Computed values

At the r2SCAN level, cobalt diarsenide (CoAs$_2$) (P2$_1$/c) shows a D$_{calc}$ of 7.54 g cm⁻³, an E$_{hull}$ (compound itself excluded from the hull) of -24 meV per atom and an atomization energy per atom of 3.77 eV per atom. Measurements on it find a density of 7.479 g/cm³ (monoclinic, 300 K). At the r2SCAN level, La$_3$Ag$_4$Sn$_4$ (Immm) shows a D$_{calc}$ of 7.87 g cm⁻³, an E$_{hull}$ (compound itself excluded from the hull) of -33 meV per atom, an atomization energy per atom of 3.95 eV per atom and a density of states at the Fermi energy of 0.25 per eV per atom. At the PBE level, Cs2MgTiS4 (Fddd) shows a D$_{calc}$ of 2.82 g cm⁻³, an E$_{hull}$ (compound itself excluded from the hull) of -6 meV per atom and an atomization energy per atom of 3.98 eV per atom. At the r2SCAN level, Cu2AsO4 (I-42m) shows a D$_{calc}$ of 5.08 g cm⁻³, an E$_{hull}$ (compound itself excluded from the hull) of 41 meV per atom, an atomization energy per atom of 4.11 eV per atom and a density of states at the Fermi energy of 0.25 per eV per atom. According to r2SCAN, Hf$_4$ReOs$_3$ (I4/mmm) has a D$_{calc}$ of 17.84 g cm⁻³, an atomization energy per atom of 7.85 eV per atom and a density of states at the Fermi energy of 0.31 per eV per atom. At the LDA level, La2AlGe2 (Cmcm) shows a D$_{calc}$ of 6.31 g cm⁻³ and a density of states at the Fermi energy of 0.69 per eV per atom. At the r²SCAN+U level, MgMnO$_3$ (R$\bar{3}$) shows a D$_{calc}$ of 4.37 g cm⁻³ and an E$_{hull}$ (compound itself excluded from the hull) of -13 meV per atom. According to PBE, Sr2(CN2)Cl2 (C2/m) has a D$_{calc}$ of 3.13 g cm⁻³, an E$_{hull}$ (compound itself excluded from the hull) of -26 meV per atom and an atomization energy per atom of 5.10 eV per atom. At the r2SCAN level, NaVO2 (I41/a) shows a D$_{calc}$ of 4.31 g cm⁻³ and an atomization energy per atom of 5.23 eV per atom. At the r²SCAN+D3 level, Bi3SbTe3 (R3m) shows a D$_{calc}$ of 7.90 g cm⁻³, an E$_{hull}$ (compound itself excluded from the hull) of 2 meV per atom and a density of states at the Fermi energy of 0.02 per eV per atom. According to r²SCAN+D4, YNbN2I2 (C2/m) has a D$_{calc}$ of 5.03 g cm⁻³. According to r2SCAN, Y$_2$Pt$_3$Cu$_{14}$ (R32) has a D$_{calc}$ of 10.31 g cm⁻³, an E$_{hull}$ (compound itself excluded from the hull) of 43 meV per atom, an atomization energy per atom of 4.49 eV per atom and a density of states at the Fermi energy of 0.33 per eV per atom.